[CHGNet 0.3.0+D3(BJ) (machine-learned potential)] quartz (silica) (P3221, no. 154): lowest q = 0 optical phonon frequency ν_opt (minus sign if imaginary) = 114.2 1/cm
[r2SCAN] CuGaAl (F-43m, no. 216): lowest q = 0 optical phonon frequency ν_opt (minus sign if imaginary) = 192.7 1/cm